r²SCAN gives cubic cesium silver iron chloride (Cs₂AgFeCl₆) (No. 225) (remark: not the ground state) a ΔEf of -1.56 eV per atom. DFT-LDA predicts that monoclinic aluminum gallium oxide (Al₃GaO₄) (No. 5) (remark: doubtful: it includes the strain energy of another functional's geometry) has a ΔEf of -2.45 eV per atom. r2SCAN+SOC gives orthorhombic Ta-W-Mo compound Ta₃W₂Mo (No. 65) a ΔEf of -0.13 eV per atom. optPBE-vdW predicts that monoclinic Hf₄SnSe₉Te (No. 8) (remark: doubtful: it includes the strain energy of another functional's geometry) has a ΔEf of -1.08 eV per atom. BEEF-vdW gives rhombohedral barium gold phosphide (Ba₂AuP) (No. 160) (remark: doubtful: it includes the strain energy of another functional's geometry) a ΔEf of -1.00 eV per atom. HSE gives monoclinic Y₂SSe₂ (No. 12) a ΔEf of -2.22 eV per atom. r²SCAN gives monoclinic Ag₂CdSnTeS₂Se (No. 8) a ΔEf of -0.38 eV per atom. GGA-PBEsol gives orthorhombic Cd₂HgSe₂Te (No. 44) a ΔEf of -0.39 eV per atom. SCAN+rVV10 gives triclinic AuSb₂F₁₂ (No. 2) (remark: doubtful: it includes the strain energy of another functional's geometry) a ΔEf of -2.12 eV per atom. LAK predicts that Cs₃HSe₂O₈ phase III (remark: doubtful: it includes the strain energy of another functional's geometry) has a ΔEf of -1.44 eV per atom. r²SCAN gives orthorhombic Ba₃SrIr₈Cu₂Sb₆ (No. 42) a ΔEf of -0.46 eV per atom. MACE-MPA-0+D3(BJ) (machine-learned potential) gives rhombohedral calcium bismuth oxide (CaBiO₃) (No. 146) a ΔEf of -2.13 eV per atom.